Computed values

AcO (space group #164) | r2SCAN+rVV10 | average volume per atom 23.9 Å³ per atom
Hf5U3C8 (space group #12), (001) slab | r2SCAN | vacuum work function 2.40 eV
Ga2Y2SrO7 (space group #139) | r2SCAN+rVV10 | total magnetic moment per atom 0.00 μB per atom
Sr3Al2O9B2 (space group #164) | r2SCAN | total magnetic moment per atom 0.00 μB per atom
Y2CaTe4 (space group #62) | r2SCAN+rVV10 | average volume per atom 36.9 Å³ per atom
In4Sc6Ag5Li5O20 (space group #12) | r2SCAN | total magnetic moment per atom 0.00 μB per atom
(NH4)3NaSn4F12 (space group P1) | HSEsol | theoretical band gap Eg 4.71 eV
TcSn7Cd8Cu16Te24Se8 (space group #8) | r2SCAN+rVV10 (remark: the magnetic order is undecided) | total magnetic moment per atom 0.02 μB per atom
InScSe2 (space group #166), (0001) slab | HSE06, as a correction to r2SCAN+rVV10 | HSE06 ionization potential 3.54 eV | depth of the HSE06 conduction band edge below the vacuum level at the most stable surface 3.20 eV
SnNiFe (space group #63), (011) slab | r2SCAN | vacuum work function 4.42 eV
CdI2-type titanium ditelluride | rev-vdW-DF2 | E_form -0.71 eV/atom; vs experiment: formation enthalpy -50.9 kcal/mol, or -0.736 eV/atom
KNiPO4 (space group Pna21) | r2SCAN+U | largest local moment 1.69 Bohr magnetons | magnetization 0.00 T | energy by which FM order is favored over the best competing order -6 meV per magnetic atom
Al3V3O8 (space group R3m), (11-23) surface | r2SCAN | surface energy per unit area 1.89 J/m2
W6Y3Sr4Ba2N18 (space group #71) | r2SCAN | surface energy of the most stable facet and termination 0.49 J/m2 | work function of the most stable termination of the lowest-energy surface 0.91 eV
InRa2Sb2F (space group #19) | HSE06 | theoretical smallest valence-to-conduction band separation at the same k-point 1.57 eV | theoretical band gap including spin-orbit coupling 1.25 eV
MgMoN2 (space group P63/mmc) | HSE06 | theoretical band gap Eg 1.25 eV